{"compound": "amorphous oxide with a metal composition of In:Ga:Zn = 3:1:1", "system": "In atom (bonded to 5 O; 3.76 Å from the defect) at interstitial H (charge -1; as a hydroxyl; nearest metals In at 2.7 Å, In at 2.7 Å, In at 2.9 Å, In at 3.0 Å and Ga at 3.0 Å)", "method": "HSE06 on r²SCAN geometries", "remark": "such values missed their lab check, which had only other elements; a learned potential made the glass; metals trap two of the electrons, and in HSE06 such forms are almost never as stable as charge +1", "indium-115 quadrupolar coupling C_Q [MHz]": -87}